Calculated properties

## Ta at the [-111] Σ13 (431) symmetric tilt grain boundary in fcc Cu, solute swapped for a Cu atom 2.4 Å from the plane of the boundary, one per 0.98 nm² of boundary area
r2SCAN meta-GGA results
remark: this method missed its lab check
segregation energy relative to a substitutional site in bulk Cu (negative = favorable segregation): -0.33 eV